| compound | space group | theory | computed min. direct gap [eV] |
|---|---|---|---|
| ordered Ge₁.₅Si₁.₅N₄ | P6̄ | PBE0@PBE | 5.506 |